{"formula": "gaseous Cu(acac)(NH3)", "case": "name: (acetylacetonato)(ammine)copper", "xc": "binary-encounter-Bethe (BEB) theory on Hartree-Fock orbitals with an ωB97M-V threshold", "remark": "not checked against measurements; its ionization threshold is unsure", "electron-impact ionization rate coefficient (Maxwellian electrons, kT = 2 eV) [m³/s]": 7.3e-16, "electron-impact ionization rate coefficient (Maxwellian electrons, kT = 3 eV) [m³/s]": 4.4e-15}
{"formula": "Si(100)-(2×1), with one Br on each dimer atom", "case": "etch step (*Si)2SiBr2 + Cl(g) → (*Si)SiBr2Cl + *Si• (Cl• breaking the Si-Si back bond; once the site has reacted with 1 Br2), 1.18 nm² cell", "xc": "r²SCAN+rVV10", "remark": "includes the strain of a crowded layer; one ligand starts as a bridge to another atom; without the halogen atom's spin-orbit coupling", "zero-point correction to the adsorption energy before reaction [eV]": 0.01}
{"formula": "B4 zinc monoxide", "case": "gallium–nitrogen complex (Ga_{Zn}–N_{O}), charge +1, spin 1/2, about Cs symmetry, nucleus: Ga with 3 O at 1.87 to 1.88 Å and 1 N at 1.89 Å, part of the defect, 1.89 Å from the atom with the most spin", "xc": "DD-PBE0 on HSE06 geometries", "remark": "the isotropic part lacks core polarization", "isotropic ⁶⁹Ga hyperfine coupling a [MHz]": -113, "axial ⁶⁹Ga hyperfine coupling b (A∥ = a + 2b) [MHz]": 2.32}
{"formula": "acid dissociation [Ta(C6H4O2)2(OH)(H2O)2] ⇌ [Ta(C6H4O2)2(OH)2]⁻ + H2O + H⁺ in aqueous solution", "case": "ligand, in any protonation state: catecholate", "xc": "r²SCAN-D4/SMD//B3LYP-D4 with no outer waters and a literature proton hydration energy", "remark": "the same calculation in ωB97M-V/SMD missed its lab check; the method's mean absolute error on like measurements is 4.0 log units", "pKa at 25 °C": -3.3}
{"formula": "Pca2_1 ZrO2 (111) slab in vacuum (6 cation layers)", "case": "polar axis c, with 1 × (OH⁻ added on the positive face and H⁺ added on the negative face), doped with 1 La for Zr and 1 interstitial H per 46 Å² cell, dopants in the outermost cation layer at the polarization's positive face", "xc": "r²SCAN+rVV10", "remark": "not checked against measurements", "solution energy (taking up hexagonal La2O3 and H2O and giving off monoclinic ZrO2) [eV per La]": -2.079}
{"formula": "non-crystalline In-Ga oxide of metal composition In:Ga = 1:5", "case": "O atom (bonded to 3 Ga; 3.46 Å from the defect) at interstitial H (charge +1; as a hydroxyl; nearest metals Ga at 2.5 Å, Ga at 2.6 Å, In at 2.8 Å, Ga at 2.8 Å and In at 2.9 Å)", "xc": "r²SCAN", "remark": "such values missed their lab check; a learned potential made the glass", "quadrupole coupling C_Q of ¹⁷O [MHz]": 4.14, "field-gradient asymmetry η": 0.89}
{"formula": "rearranged form of hydroxylated tetragonal SrTiO3(001), SrO-ended, with OH that bridge two Sr and lattice OH, after adsorbing 1.7 HF per nm²", "case": "removal of one surface atom as SrF2(g), 1.21 nm² cell", "xc": "r²SCAN+rVV10", "remark": "not checked against measurements; an upper bound", "removal energy (at the easiest site found, with any ligands taken from the surface) [eV]": 4.67}
{"formula": "O vacancy near the interface of amorphous SiO2 on one-layer MoS2", "case": "at a depth of 6.1 Å in amorphous SiO2 from interface 1, 2-fold coordinated by Si", "xc": "TASK", "remark": "one site in one model; shallow levels aren't counted", "stable charge with the Fermi level at the VBM of monolayer MoS2 [e]": 2, "stable charge with the Fermi level at the CBM of monolayer MoS2 [e]": 0.00}
{"formula": "w-Al0.67Sc0.33N(0001) capacitor (Mo(110) electrodes, shorted, V = 0)", "case": "8 cation planes thick, ordered alloy with zigzag chains of the rarer cation, bcc Mo strained to fit the film, abrupt single-domain model, with 1/3 N removed for each outermost cation at its top interface", "xc": "PBEsol on r²SCAN+rVV10 geometries", "remark": "not checked against measurements", "difference between the polarities in the two interfaces' mean electron barrier (polarized up minus down) [eV]": -0.09, "energy difference between the polarities (polarized up minus down) [J/m²]": 0.38}
{"formula": "the aqueous cleavage of the Ga-O bond of GaF2(H2O)-OGa(OH)2(H2O) (a cluster model of Ga2O3) by H2O2 (keeping its O-O bond)", "case": "3 further explicit waters, etchant at 1 mol/L, a path on which the metal first binds the new group", "xc": "ωB97M-V/C-PCM//B3LYP-D4", "remark": "this method missed its lab check; includes the metal's uptake of water; the metal may hold too few waters; forms with a further bridge, which can be much lower, were left out", "Gibbs energy of the reactant complex relative to the separated reactants (25 °C) [kJ/mol]": -35.5, "Gibbs energy of the first transition state relative to the separated reactants (Ga-O forms and H transfer, 25 °C) [kJ/mol]": -7.8, "Gibbs energy of the intermediate relative to the separated reactants (with the bond whole and a new group other than water on the metal, 25 °C) [kJ/mol]": -31.8, "Gibbs energy of the second transition state relative to the separated reactants (Ga-O breaks, 25 °C) [kJ/mol]": 1.2, "Gibbs energy of the product complex relative to the separated reactants (25 °C) [kJ/mol]": -15.0}
{"formula": "BiSbTe3", "sg": "P2/m", "case": "Ti on Sb's site, an ordered alloy", "xc": "r²SCAN+rVV10", "unpaired electrons (charge +1)": 0.0, "unpaired electrons (charge 0)": 1, "local moment on the Ti atom (charge 0, in its PAW sphere) [μB]": 0.94}
{"formula": "O vacancy with added F near the Al2SiO5/GaN(0001) interface", "case": "1.1 Å inside the a-Al2SiO5 layer, measured from interface 2 with the N-face (000-1) of GaN", "xc": "r²SCAN", "remark": "one site in one model; a lower structure may be missing; not checked against measurements", "binding energy (positive if bound) relative to a free F atom (Fermi level at the VBM of GaN) [eV]": 4.44, "binding energy (positive if bound) relative to a free F atom (Fermi level at mid-gap of GaN) [eV]": 5.62}